Calculated properties

LAK predicts that Mo3CoB3 in Cmcm (r2SCAN structure, axes a < b < c) has a ballistic conductance per unit area across the (111) plane of 0.502 ×10¹⁵ S/m².
PBEsol on r²SCAN geometries predicts that Mo on Si's site in WSi2 in I4/mmm (rich limits set by the pure elements or spontaneous vacancies, ignoring other compounds) (remark: not checked against measurements; may not be converged with the cell's size) has a Mo impurity formation energy in the W-rich limit, referenced to bulk Mo of 3.13 eV and a Mo impurity formation energy in the Si-rich limit, referenced to bulk Mo of 3.80 eV.